First-principles data

Crystal, Space group, System, Theory, Remark, Result
2H-WSe2, P63/mmc, interstitial Cl, r2SCAN+rVV10 with HSE06 band edges, a lower state may be missing, (+1/−1) defect level above the top of the valence band 0.23 eV; (+1/−1) defect level below the bottom of the conduction band 1.27 eV
beta-gallium(III) oxide, -, "lead incorporated on the gallium sublattice, 4i Wyckoff site, 6 O neighbours, mean distance 2.00 Å", r2SCAN with HSE06 band edges, "spin-orbit coupling matters here, and is left out; a charge may not be stable; the host's gap may be too narrow; this method missed its lab check", (+1/0) defect level above the top of the valence band 3.32 eV; (+1/0) defect level below the bottom of the conduction band 0.88 eV; (0/−1) defect level above the top of the valence band 3.39 eV; (0/−1) defect level below the bottom of the conduction band 0.81 eV
HfO2, Pca21, "Si on Hf's site next to a vacancy of O, in its lowest form at each charge", HSE06 hybrid DFT, its two charges lie on unlike sites or axes; not checked against measurements, "(+2/+1) defect level above the top of the valence band 4.09 eV; d(ET − EV)/dp, +2/+1 level -45 meV/GPa; rate of change with pressure of EC − ET for the (+2/+1) level 54 meV/GPa"
ordered Hf0.5Zr0.5O2, P21, "antimony incorporated on the zirconium sublattice, alloy with an ordered atomic arrangement", r2SCAN with HSE06 band edges, the host's gap may be too narrow; this method missed its lab check, (+1/−1) defect level above the top of the valence band 3.16 eV; (+1/−1) defect level below the bottom of the conduction band 2.55 eV
IGZO, P2/m, "selenium incorporated on the oxygen sublattice, ordered cation arrangement, most stable geometry at each charge q", DD-r2SCAN, its two charges lie on unlike sites or axes; not checked against measurements, "(+2/0) defect level above the top of the valence band 1.66 eV; d(ET − EV)/dp, +2/0 level -11 meV/GPa; rate of change with pressure of EC − ET for the (+2/0) level 34 meV/GPa"
2H-aluminum nitride, -, carbon incorporated on the nitrogen sublattice, r2SCAN with HSE06 band edges, the host's gap may be too narrow; this method missed its lab check, (+1/0) defect level above the top of the valence band 0.86 eV; (+1/0) defect level below the bottom of the conduction band 4.73 eV; (0/−1) defect level above the top of the valence band 1.88 eV; (0/−1) defect level below the bottom of the conduction band 3.72 eV
β-silicon nitride, P63/m, "bromine incorporated on the nitrogen sublattice, substitutional on Wyckoff letter c (multiplicity 2), silicon coordination number 3, mean neighbour distance 1.73 Å", r2SCAN with HSE06 band edges, the host's gap may be too narrow, (+2/+1) defect level above the top of the valence band 2.39 eV; (+2/+1) defect level below the bottom of the conduction band 3.38 eV; (+1/0) defect level above the top of the valence band 3.16 eV; (+1/0) defect level below the bottom of the conduction band 2.61 eV
theta-aluminum oxide, -, "silicon incorporated on the aluminum sublattice neighboring a hydrogen interstitial, ground-state configuration in each charge state", HSE06 hybrid DFT, the pair may not be bound; not checked against measurements, "(+2/0) defect level above the top of the valence band 3.62 eV; d(ET − EV)/dp, +2/0 level -1 meV/GPa; rate of change with pressure of EC − ET for the (+2/0) level 46 meV/GPa"
α-quartz silica, -, chromium incorporated on the silicon sublattice, G0W0@r2SCAN + r2SCAN relaxation energies, less sure for a partly filled d or f shell; an unsure finite-size correction; the carriers may be the host's own; a charge may not be stable; the host's gap may be too narrow; not converged with the cell's size; not checked against measurements, (+2/+1) defect level above the top of the valence band 1.21 eV
boron nitride, F-43m, aluminum interstitial, G0W0@r2SCAN + r2SCAN relaxation energies, a lower state may be missing; the guest may have taken a host atom's site; not converged with the cell's size; the host's gap may be too narrow; not checked against measurements, (0/−1) defect level above the top of the valence band 5.24 eV
vacancy–substitutional complex V_S–Sn_Mo in a freestanding 2H-MoS2 sheet, -, -, dielectric-dependent range-separated hybrid r2SCAN, such values missed their lab check, "(+1/0) defect level above the top of the valence band 0.58 eV; (+1/0) defect level below the bottom of the conduction band 2.18 eV; Fermi-level position of the +1/0 charge-state transition, with the vacuum level as zero -6.08 eV; (0/−1) defect level above the top of the valence band 1.47 eV; (0/−1) defect level below the bottom of the conduction band 1.28 eV; Fermi-level position of the 0/-1 charge-state transition, with the vacuum level as zero -5.19 eV"
one excess Mg atom in amorphous Si-rich silicon nitride (SiN) hydrogenated to 13 at.% H, -, "energetically preferred site of each cell, arithmetic mean over cells", PBEsol on r2SCAN geometries, not checked against measurements; the glass is a bond-switching model, (+2/0) defect level above the top of the valence band 0.77 eV